Simulation summary

## ScNiPt₄Ga₂ (space group P4/mmm)
DFT-r2SCAN results
shear modulus μ: 62.5 GPa
elastic modulus (E): 170 GPa
Poisson ratio: 0.36
density: 14.5 g/cm3
bulk modulus B: 197 GPa
Ranganathan–Ostoja-Starzewski anisotropy index: 0.49